Computed values

LiSnF5 (C2/c) by r2SCAN -> C44 8.4 GPa, C55 30.4 GPa, C66 7.5 GPa, C15 0.2 GPa, C25 4.9 GPa, C35 -26.4 GPa
ScPS4 (P21/c) by r2SCAN+rVV10 -> C46 -7.4 GPa
tetragonal YIn(AsO4)2 (I-4m2) by r2SCAN -> C11 237 GPa, C12 44.3 GPa, C13 106 GPa, C33 342 GPa, C44 66.6 GPa, C66 21.8 GPa
triclinic C12H12Cl4N2O2Pu (P-1) by r2SCAN+rVV10 -> C45 2.0 GPa, C46 -1.5 GPa, C56 -7.3 GPa
triclinic Nd2(C2O4)(HPO3)2·4H2O (P-1) by r2SCAN -> C44 15.3 GPa, C55 14.0 GPa, C66 21.9 GPa, C14 -0.8 GPa, C15 6.6 GPa, C16 -8.2 GPa
PdAu2Bi4 (C2/m) by r2SCAN+rVV10 -> C11 119 GPa, C12 68.6 GPa, C13 62.2 GPa, C22 99.7 GPa, C23 65.9 GPa, C33 96.5 GPa
monoclinic Cs2BaThS4 (P2/m) by r2SCAN+rVV10 -> C44 21.3 GPa, C55 16.6 GPa, C66 23.2 GPa, C15 -4.0 GPa, C25 7.7 GPa, C35 -0.6 GPa
Bi5Se5S2 (C2/m) by r2SCAN+rVV10 -> C11 58.5 GPa, C12 43.3 GPa, C13 23.8 GPa, C22 71.0 GPa, C23 23.2 GPa, C33 59.0 GPa